First-principles data

With r²SCAN+rVV10, we obtain for a freestanding (001)-oriented film of θ-phase Al2O3 (C2/m, 6 cation layers thick) (indexed on a 11.8 × 2.9 × 5.6 Å cell, 2×1 cell, with 2 HCl taken up on each face per 34 Å² cell) (remark: the same calculation in HSE06 missed its lab check; sensitive to the arrangement of H; the k-mesh can miss a band edge) an ionization energy from the bulk VBM averaged over both surfaces of 8.28 eV.
With one-shot HSE06 on r²SCAN+rVV10 orbitals and geometries, we obtain for a free-standing (011) film of 8 cation layers cut from monoclinic (P21/c) ZrO2 (with 1 NH3 taken up on each face per 38 Å² cell) (remark: this method missed its lab check; sensitive to the arrangement of H; the k-mesh can miss a band edge) an ionization energy from the bulk VBM averaged over both surfaces of 6.84 eV.
Calculations on a vacuum-separated HfO2 (010) slab containing 6 cation layers and constructed from the monoclinic structure (space group P21/c) (at +1.5% biaxial strain, bare) with one-shot HSE06 on r²SCAN+rVV10 orbitals and geometries (remark: this method missed its lab check; the k-mesh can miss a band edge) yield an ionization energy from the bulk VBM averaged over both surfaces of 8.94 eV.
With one-shot HSE06 on r²SCAN+rVV10 orbitals and geometries, we obtain for a vacuum-separated Hf0.5Zr0.5O2 (110) slab containing 8 cation layers and constructed from the monoclinic structure (space group P21/c) (Hf and Zr in alternate planes, with 4 H2O taken up on each face per 38 Å² cell) (remark: not checked against measurements; some molecules are loosely bound and turn easily; sensitive to the arrangement of H; the k-mesh can miss a band edge) an ionization energy (IE) on the side with the higher vacuum energy of 7.56 eV, an ionisation potential referenced to the lower of the two faces' vacuum levels of 7.44 eV, an E_vac − E_CBM at the surface with the higher vacuum level of 1.86 eV, an electron affinity Eea of the termination with the lower vacuum energy of 1.74 eV and a computed bandgap (counting any surface states) of 5.70 eV.
With r²SCAN+rVV10, we obtain for an unsupported (111) thin film of fluorite-structured CeO2 (Fm-3m) with 5 cation layers (with 1 H2O taken up on each face per 51 Å² cell) (remark: not checked against measurements; sensitive to the arrangement of H; the k-mesh can miss a band edge) an average ionization potential of the two surfaces of 6.66 eV, an electron affinity E_vac − EC (avg. of both sides) of 4.53 eV and a computed bandgap (counting any surface states) of 2.13 eV.
With r²SCAN+rVV10, we obtain for a substrate-free film of 6 cation layers cut parallel to (10-10) from a wurtzite-type GaN crystal (P63mc) (2×1 cell, with 5 H2O taken up on each face per 33 Å² cell) (remark: the same calculation in HSE06 missed its lab check; some molecules are loosely bound and turn easily; sensitive to the arrangement of H; the k-mesh can miss a band edge) an ionization energy from the bulk VBM averaged over both surfaces of 6.96 eV.
Calculations on a freestanding MgO thin film with (100) surfaces and 6 cation layers derived from the Fm-3m rocksalt structure (bare) with r²SCAN+rVV10 (remark: not checked against measurements; the k-mesh can miss a band edge) yield an average ionization potential of the two surfaces of 5.47 eV, an electron affinity E_vac − EC (avg. of both sides) of 1.23 eV and a computed bandgap (counting any surface states) of 4.25 eV.
Calculations on a free-standing (100) film of 8 cation layers cut from α-PbO2-type (Pbcn) GeO2 (indexed on a 4.3 × 5.3 × 4.8 Å cell, bare) with r²SCAN+rVV10 (remark: not checked against measurements; the k-mesh can miss a band edge) yield an average ionization potential of the two surfaces of 8.78 eV, an electron affinity E_vac − EC (avg. of both sides) of 6.38 eV and a computed bandgap (counting any surface states) of 2.40 eV.
Calculations on a vacuum-separated Hf0.5Zr0.5O2 (-111) slab containing 6 cation layers and constructed from the monoclinic structure (space group P21/c) (Hf and Zr in alternate planes, bare, doped with 1 Si for Hf per 44 Å² cell, dopants in the middle layers) with r²SCAN+rVV10 (remark: not checked against measurements; the k-mesh can miss a band edge) yield an ionization energy (IE) on the side with the higher vacuum energy of 6.84 eV, an ionisation potential referenced to the lower of the two faces' vacuum levels of 6.39 eV, an E_vac − E_CBM at the surface with the higher vacuum level of 3.25 eV, an electron affinity Eea of the termination with the lower vacuum energy of 2.79 eV and a computed bandgap (counting any surface states) of 3.60 eV.
With HSE06 on r²SCAN+rVV10 geometries, we obtain for a free-standing (0001) film of 4 cation layers cut from layered hexagonal (P63/mmc) ZnO (indexed on a 3.4 × 3.4 × 4.4 Å cell, bare) (remark: not checked against measurements; the k-mesh can miss a band edge) an average ionization potential of the two surfaces of 6.49 eV, an electron affinity E_vac − EC (avg. of both sides) of 3.52 eV and a computed bandgap (counting any surface states) of 2.97 eV.
With one-shot HSE06 on r²SCAN+rVV10 orbitals and geometries, we obtain for a free-standing brookite TiO2 nanosheet with (001) faces and 6 cation layers (indexed on a 9.2 × 5.4 × 5.1 Å cell, with 5 H2O taken up on each face per 50 Å² cell) (remark: not checked against measurements; some molecules are loosely bound and turn easily; sensitive to the arrangement of H; the k-mesh can miss a band edge) an ionization energy (IE) on the side with the higher vacuum energy of 7.48 eV and an ionisation potential referenced to the lower of the two faces' vacuum levels of 6.74 eV.
With one-shot HSE06 on r²SCAN+rVV10 orbitals and geometries, we obtain for free-standing α-Ga2O3 in the corundum structure (R-3c, (0001) slab, thickness = 5 cation layers) (indexed on a 5.0 × 5.0 × 13.4 Å cell, bare) (remark: this method missed its lab check; the k-mesh can miss a band edge) an ionization energy from the bulk VBM averaged over both surfaces of 8.04 eV.